[dielectric-dependent r2SCAN hybrid on r2SCAN geometries] Si (Fd-3m), interstitial Mg at the 90° Shockley partial, Burgers vector 1/6⟨112⟩, line along ⟨110⟩, glide plane (111), core structure: glide set, with the double-period reconstruction, one defect per 15.4 Å of line (remark: the same calculation in r2SCAN missed its lab check): binding energy to the dislocation (positive = attractive) for a mid-gap Fermi level, charge state +1 at the core and +2 in the bulk = 0.78 eV
[r2SCAN+rVV10//rev-vdW-DF2] incoming H atom adsorbed on Rh(111) with 4.0 N per nm² already on the surface, slab cell with a surface area of 1.01 nm² (remark: the same calculation in rev-vdW-DF2 missed its lab check on clean surfaces; the slab's lower magnetic state isn't used): formation energy relative to H2(g) = -0.47 eV, adsorption energy difference from the bare surface (positive if weaker) = 0.16 eV
[DFT-r2SCAN] amorphous In-Ga-Zn-O (In:Ga:Zn = 10:1:1), O atom (bonded to 3 In; 1.68 Å from the defect) at an O vacancy holding two H (charge +2; as one H on metal and a hydroxyl; the missing O was bonded to 2 In, 1 Ga and 1 Zn; nearest metals In at 2.1 Å, Zn at 2.2 Å, In at 2.2 Å, Ga at 2.4 Å and Ga at 3.7 Å) (remark: not checked against measurements; a learned potential made the glass; without the cell's charged background, about 0.2 eV higher per unit of positive charge; with the core hole its sign may differ): initial-state contribution to the O 1s binding energy shift from the average over O atoms in the defect-free film = -0.14 eV, initial-state O 1s core-level binding energy shift relative to the same atom in the defect-free structure = 0.17 eV
[scalar-relativistic r2SCAN] free pair of neutral scandium and tantalum atoms, lowest unrestricted SCF solution located (remark: spin-contaminated, so the true ground state's may differ): N↑ − N↓ at 1.3 Å separation = 0.00, N↑ − N↓ at 1.4 Å separation = 0.00, N↑ − N↓ at 1.5 Å separation = 0.00, N↑ − N↓ at 1.6 Å separation = 0.00
[unimolecular rate theory on ωB97M(2)//PBE0-D3(BJ)] gaseous Al(CH2CHCH2)(N(CH3)2)2, partial pressure 10 Pa in 100 Pa of N2 (remark: the same calculation in ωB97M-V missed its lab check on main-group rates): lg(k/s⁻¹) at 100 °C, total for one-step unimolecular decomposition = -9.7, lg(k/s⁻¹) at 200 °C, total for one-step unimolecular decomposition = -4.9, lg(k/s⁻¹) at 300 °C, total for one-step unimolecular decomposition = -1.8, lg(k/s⁻¹) at 400 °C, total for one-step unimolecular decomposition = 0.4, temperature at which the total single-step unimolecular decomposition rate constant reaches 0.01 s⁻¹ = 295 °C
[LAK ΔSCF on r2SCAN geometries] InGaZnO4 in the amorphous phase, Zn atom (neighbours O at 1.87, 1.89 and 1.91 Å; nearest metal Ga at 2.98 Å; 2.7 Å from the defect) at an O vacancy (charge +2; the missing O was bonded to 1 In, 2 Ga and 1 Zn; nearest metals Ga at 2.2 Å, Ga at 2.2 Å, In at 2.3 Å, Zn at 2.7 Å and In at 3.3 Å) (remark: not checked against measurements; a learned potential made the glass; without the cell's charged background, about 0.2 eV higher per unit of positive charge): Zn 2p core-level binding energy shift relative to the Zn average in the defect-free film = 0.66 eV
[transition-state theory on r2SCAN+rVV10] non-crystalline TiO2 with 4.1 surface OH groups per square nanometer, reaction [C6H6N]* + MoCl5 → Cl* + [C6H6N]MoCl4 at a full inhibitor layer of aniline (bound by aniline + OH* → C6H6N* + H2O; 2.7 per nm²), less one molecule per cell,, 10 Pa gas pressure, 1.46 nm² cell (remark: not checked against measurements; from a constrained structure, not a true saddle; one patch of a glass that a learned potential made; the products lie above the transition state; with estimated vibrations): Arrhenius activation energy referenced to the adsorbed state at 400 °C = 0.18 eV, log10 of the pre-exponential factor for the reaction from the adsorbed state in s⁻¹ at 400 °C = 13.2, common logarithm of the forward reaction rate coefficient (per second, from the adsorbed state) at 400 °C = 11.9, log10 of the reactive uptake coefficient at 400 °C = 0.0
[HSE06 (partly with r2SCAN force constants) + T-matrix and Boltzmann transport] beta-Si3N4, B_{Si}, defects of charge -1 at 1×10²⁰ cm⁻³, no scattering by free electrons or holes, mean over crystal directions (remark: the same calculation in r2SCAN missed its lab check on dopants that give free carriers; the defect's scattering is probably a little low; this method makes the pure crystal's conductivity far too high): defect-induced thermal resistivity at 300 K = 1.0 m K/kW
[transition-state theory on rev-vdW-DF2//r2SCAN+rVV10] amorphous Si2N2O surface terminated with 1.7 NH2, 3.4 OH and 3.4 NH groups per nm², reaction N-H* + GeH4 → N-GeH3* + H2, 10 Pa gas pressure, 1.18 nm² cell (remark: this method missed its lab check on sticking probabilities; its edge-sharing tetrahedra may be unusually reactive; one patch of a glass that a learned potential made; the slab has a lower form; with estimated vibrations): base-10 logarithm of the per-site net rate in s⁻¹ at 150 °C, assuming no competing reactions = -17.2, base-10 logarithm of the per-site net rate in s⁻¹ at 250 °C, assuming no competing reactions = -13.8, base-10 logarithm of the per-site net rate in s⁻¹ at 350 °C, assuming no competing reactions = -11.4, base-10 logarithm of the per-site net rate in s⁻¹ at 450 °C, assuming no competing reactions = -9.7
[RPBE] interstitial H at the coincidence interface of B20 CoSi(001) with bcc Ta(110), Γ = 1/1.15 atoms/nm², 6:15 interface supercell, twisted by 1°, Ta lattice strained 2.7% and -3.2% (remark: not checked against measurements; an idealized interface, with no sites tried inside the Ta; the interface was relaxed in a higher electronic state): lowest segregation energy relative to an interstitial site in bulk CoSi (negative = favored) = -1.23 eV
[HSE06 ΔSCF on r2SCAN geometries] monoclinic ZrO2, Mg_{Zr}, charge 0, atom: O with 1 O at 1.49 Å, 1 Mg at 2.06 Å and 1 Zr at 2.22 Å, 2.1 Å from the defect (remark: such values missed their lab check): O 1s XPS chemical shift vs. the equivalent site in the defect-free crystal = 2.30 eV, O 1s core-level shift with respect to the site-averaged pristine bulk value = 2.05 eV
[r2SCAN+rVV10] amorphous SiO2 surface at a coverage of 4.1 Si-CH3 groups per nm², surface C atom (bonded to 3 H, and to C of the adsorbate; 0.1 Å above the adsorbate-free surface's top heavy atom) beside reacted CO2 (turned into C2H3O2 (with CH3 from the slab, on Si)), adsorbate coverage of 0.69 per nm² (remark: one small patch, and a learned potential made the glass; other products may be lower): C–H bond length = 1.09 Å, bond length from surface C to adsorbate C = 1.49 Å